DFT results

1. Sc5AlSe4 [I4/m], compare: mixture: BEEF-vdW E_f (BEEF-vdW) -1.298 eV/atom, σ(ΔEf) over the BEEF-vdW ensemble 0.152 eV/atom, ensemble spread of the energy of decomposition into competing phases 36 meV/atom, ensemble probability of stability against decomposition into its competing phases 4 %
2. orthorhombic ordered MgTe₀.₂Se₀.₈ [Immm], compare: mixture: BEEF-vdW E_f (BEEF-vdW) -1.134 eV/atom, σ(ΔEf) over the BEEF-vdW ensemble 0.162 eV/atom, ensemble spread of the energy of decomposition into competing phases 61 meV/atom, ensemble probability of stability against decomposition into its competing phases 11 %
3. cubic AsTe [Fm3̄m], compare: mixture: BEEF-vdW E_f (BEEF-vdW) 0.158 eV/atom, σ(ΔEf) over the BEEF-vdW ensemble 0.089 eV/atom, ensemble spread of the energy of decomposition into competing phases 64 meV/atom, ensemble probability of stability against decomposition into its competing phases 1 %
4. triclinic Li₇TaO₆ [P1], compare: mixture: BEEF-vdW E_f (BEEF-vdW) -2.270 eV/atom, σ(ΔEf) over the BEEF-vdW ensemble 0.268 eV/atom, ensemble spread of the energy of decomposition into competing phases 7 meV/atom, ensemble probability of stability against decomposition into its competing phases 3 %
5. orthorhombic BaGe₆N₈ [Imm2], compare: mixture: BEEF-vdW E_f (BEEF-vdW) -0.159 eV/atom, σ(ΔEf) over the BEEF-vdW ensemble 0.112 eV/atom, ensemble spread of the energy of decomposition into competing phases 6 meV/atom, ensemble probability of stability against decomposition into its competing phases 100 %